Calculated properties

Within PET-MAD-S 1.6 (machine-learned potential), Cs2RbPF6 (Fm-3m) is found to have a formation energy of -2.64 eV/atom.